Computed values

[HSE] monoclinic ordered In0.625Ga0.375P (No. 8), neutral O(i) center, periodic cell with 32 atoms: computed maximum bandgap in the neighbourhood of the Fermi energy = 1.803 eV, computed energy separation between the highest filled and lowest empty states = 1.803 eV
[HISS] tetragonal Zr-Pd-In compound ZrPdIn2 (No. 123): computed band gap = 0.00 eV
[GGA-PBEsol] tetragonal silver manganese tin sulfide Ag2MnSnS4 (No. 121), Pb(Ag) center, substituted fraction x = 1/8: energy of substitution = 0.22 eV
[GGA-PBEsol] (100)-oriented orthorhombic V-W-Ru compound V4WRu surface (No. 65), 4.2 Å slab: density of states N(E) averaged over approximately EF ± 0.2 eV = 1.353 states/eV per atom